DFT results

Hf₆CuSn₂ in P-62m, #189 | r2SCAN | heat of formation: -0.32 eV/atom
C14H12O2 in P-1 | r2SCAN+rVV10 | heat of formation: -0.14 eV/atom
C₂₁H₁₅FO in C2, #5 | r2SCAN+rVV10 | heat of formation: -0.08 eV/atom
Ba6Ag2AuO in P21/c | r2SCAN | heat of formation: -0.77 eV/atom
Cu6FeTiSe8 in P-42m | r2SCAN | heat of formation: -0.47 eV/atom
Pd5RhTe12 in C2/m | r2SCAN+rVV10 | heat of formation: -0.34 eV/atom
MoPt₃ in I4/mmm, #139 | r2SCAN | heat of formation: -0.28 eV/atom
Sr₄HgSn₂ in R-3m, #166 | r2SCAN | heat of formation: -0.74 eV/atom
C₇H₅NdO₇S in P-1, #2 | r2SCAN+rVV10 | heat of formation: -1.04 eV/atom
Na₂(H₆TeO₆)(SO₄) in Cc, #9 | r2SCAN | heat of formation: -1.36 eV/atom
BaAu2Bi2 in P21/m | r2SCAN+rVV10 | heat of formation: -0.57 eV/atom
CsRbMgBr₄ in P2₁/m, #11 | r2SCAN+rVV10 | heat of formation: -1.90 eV/atom
Rb₃AgCd₂F₉ in P-3m1, #164 | r2SCAN | heat of formation: -2.47 eV/atom
Nb4Mo3Rh in Pmmm | r2SCAN | heat of formation: -0.22 eV/atom
CoSbS in Pca21 | r2SCAN | heat of formation: -0.34 eV/atom
Rb₂Ba₂NpO₆ in C2/m, #12 | r2SCAN+U | heat of formation: -2.72 eV/atom
ZnScCrO₄ in Imma, #74 | r2SCAN+U | heat of formation: -2.75 eV/atom
Y₃Ir₂Al₃ in Pnma, #62 | r2SCAN | heat of formation: -0.85 eV/atom
K₂Cm₂Ti₃O₁₀ in I4/mmm, #139 | r2SCAN | heat of formation: -3.20 eV/atom
Ti4MoRh3 in I4/mmm | r2SCAN | heat of formation: -0.73 eV/atom
CrV(PO₄)₂ in P1, #1 | r2SCAN+U | heat of formation: -2.46 eV/atom
GeAs2Te4 in Pnma | r2SCAN+rVV10 | heat of formation: 0.00 eV/atom
RbCdFeBr₅ in C2/c, #15 | r2SCAN+U+rVV10 | heat of formation: -1.17 eV/atom
VMoNi in P4/nmm, #129 | r2SCAN | heat of formation: -0.12 eV/atom
CsCuUSe₃ in Cmcm, #63 | r2SCAN+rVV10 | heat of formation: -1.35 eV/atom
Na(NH₃)₂NH₂ in C222₁, #20 | r2SCAN+rVV10 | heat of formation: -0.39 eV/atom
SrPtSb in P-6m2 | r2SCAN+rVV10 | heat of formation: -1.06 eV/atom
TlBa₂F₈ in Imm2, #44 | r2SCAN | heat of formation: -3.00 eV/atom
Ba₂BiO₄ in C2, #5 | r2SCAN | heat of formation: -2.23 eV/atom
Cu₅S₄ in I-42m, #121 | r2SCAN | heat of formation: -0.27 eV/atom
Sc₈IrAu₂ in C2/m, #12 | r2SCAN | heat of formation: -0.63 eV/atom
Na₂CoTe₂F in P-3m1, #164 | r2SCAN | heat of formation: -1.21 eV/atom